Ag2InSnTe4 (space group I-42m, tetragonal), titanium incorporated on the tin sublattice, 1 out of 4 by HSE06 -> net spin moment of the cell 1.548 μB, largest spin moment on one atom 0.934 μB
MnC6N6H8O2 (space group C2/m), neutral O vacancy, 46-atom cell by optB88-vdW -> net spin moment of the cell 10 μB, largest spin moment on one atom 4.466 μB
Sc3PdAg3O8 (space group C2/m), neutral Sc vacancy (site 1 of 2), 30-atom cell by OFR2 -> net spin moment of the cell 3 μB, largest spin moment on one atom 0.320 μB
Ca6RuO8 (space group I4/mmm, tetragonal), neutral ruthenium-on-calcium antisite, cell size N_atoms = 30 by r²SCAN -> net spin moment of the cell 4 μB, largest spin moment on one atom 1.279 μB
KAt (space group Fm-3m, cubic), neutral hydrogen interstitial, cell size N_atoms = 32 by PBEsol -> net spin moment of the cell 1 μB, largest spin moment on one atom 0.651 μB
β-Ge3N4 (space group P63/m, hexagonal), nickel incorporated on the germanium sublattice, 16.7% Ni doping by r2SCAN+rVV10 (remark: doubtful: the moment doesn't fit the electron count, so bands are partly filled on this k-mesh) -> net spin moment of the cell 2.752 μB, largest spin moment on one atom 1.451 μB
SrAgBiSe3 (space group P21/m), Hf substituting for Bi, 1 in 4 by r²SCAN (remark: doubtful: the moment doesn't fit the electron count, so bands are partly filled on this k-mesh) -> net spin moment of the cell 0.555 μB, largest spin moment on one atom 0.227 μB
MgInAlTe4 (space group I-4), Hf substituting for In, 1 in 5 by r²SCAN -> net spin moment of the cell 0.996 μB, largest spin moment on one atom 0.578 μB
PtS (space group P42/mmc), B substituting for Pt, 1 in 16 by mBEEF -> net spin moment of the cell 1 μB, largest spin moment on one atom 0.315 μB
In2Ga4P3As3 (space group P-4m2, tetragonal), neutral hydrogen interstitial, cell size N_atoms = 24 by PBEsol (remark: doubtful: the moment doesn't fit the electron count, so bands are partly filled on this k-mesh) -> net spin moment of the cell 0.842 μB, largest spin moment on one atom 0.152 μB
BaCdP2O7 (space group P-1, triclinic), neutral missing phosphorus atom (site 1 of 2), cell size N_atoms = 44 by r2SCAN+D3(BJ) -> net spin moment of the cell 1 μB, largest spin moment on one atom 0.324 μB
YHfCo4 (space group F-43m), neutral Co-on-Hf antisite, 24-atom cell by PBEsol (remark: doubtful: two programs disagree under PBEsol) -> net spin moment of the cell 15.61 μB
alpha-cristobalite GeO2 (space group P41212, tetragonal), cobalt incorporated on the germanium sublattice, 1 out of 8 by PBEsol -> net spin moment of the cell 5 μB, largest spin moment on one atom 2.977 μB
beta-V2O5 (space group P21/m), Sc substituting for V (4-fold site), 1 in 8 by rVV10 -> net spin moment of the cell 2 μB, largest spin moment on one atom 0.474 μB
Sr2CN2ClBr (space group Cm, monoclinic), gallium incorporated on the carbon sublattice, 12.5% Ga doping by r2SCAN+D4 -> net spin moment of the cell 1 μB, largest spin moment on one atom 0.444 μB
zinc-blende HgSe (space group F-43m), Sn substituting for Se, 12.5% Sn by OFR2 (remark: doubtful) -> net spin moment of the cell 0.312 μB, largest spin moment on one atom 0.065 μB